Simulation summary

| crystal | space group | method | result | expt. |
|---|---|---|---|---|
| NaMgF3 | Pm-3m | r2SCAN0 | theoretical minimum vertical gap between the valence and conduction bands 10.26 eV; ρ 3.01 g cm⁻³; energy above the convex hull of competing phases 51 meV per atom | NaMgF3 (neighborite, Pnma): density = 3.03 g/cm³ (measured specific gravity) |
| TiNiLu₂O₆ | R3 | r2SCAN+U | net magnetic moment μ 0.00 μB/atom | - |
| Tl4ZrO4 | P42/m | r2SCAN+rVV10 | formation energy -1.69 eV/atom | - |
| W₂CoLi₂O₈ | P1̄ | PBEsol+DMFT at 600 K | minimum of the magnetic-ion character at the VBM and at the CBM (DMFT, 0 if gapless or if the gap is set by a wide band) 8 %; site-averaged persistent magnetic moment μ_Co in DMFT 2.8 μ_B | - |
| ZnIrMg | Pnma | DFT (r2SCAN) | formation energy -0.33 eV/atom | - |
| Nb₂KRbO₆ | Pm | r2SCANh | net magnetic moment μ 0.00 μB/atom | - |
| Zn₃Co₁₄La₂ | R3m | DFT (r2SCAN) | ρ 8.32 g cm⁻³; energy above the convex hull of competing phases 76 meV per atom; E_coh per atom 4.15 eV/atom; density of states at the Fermi level 0.76 per eV per atom | - |
| LiMgInPb3 | C2 | DFT (r2SCAN) | ρ 8.04 g cm⁻³; E_coh per atom 2.46 eV/atom; density of states at the Fermi level 0.31 per eV per atom | - |
| BaSO4 | I41/a | DFT (PBE) | ρ 4.32 g cm⁻³; energy above the convex hull of competing phases 41 meV per atom; E_coh per atom 5.10 eV/atom | BaSO4 (Pnma): cohesive energy = 2929 kJ/mol (298 K, enthalpy of atomisation at 298.15 K); BaSO4 (barite, Pnma): density = 4.4 g/cm³ (from specific gravity) |
| In₃Li₂ | I4/mmm | DFT (r2SCAN) | mean atomic volume 21.3 A^3/atom | - |
| potassium hypomanganate | I4̄2m | DFT (r2SCAN) | net magnetic moment μ 0.00 μB/atom | - |
| FeMnNaO₄ | Cmc2₁ | r2SCAN+U | largest atom-resolved magnetic moment 3.79 μ_B; magnetisation μ_0M 0.00 T; min(E_non-FM) − E_FM -40 meV per magnetic atom | - |
| Mo₄K₂O₁₁ | Cc | r2SCAN+U | theoretical minimum vertical gap between the valence and conduction bands 0.75 eV | - |
| CsV(SO4)2 | P-3 | r2SCAN+U | compression modulus 30 GPa | - |
| VTiF₆ | R3̄ | r2SCAN+rVV10 | net magnetic moment μ 0.38 μB/atom | - |
| Ti₂BiRbO₆ | I4mm | r2SCAN+rVV10 | net magnetic moment μ 0.00 μB/atom | - |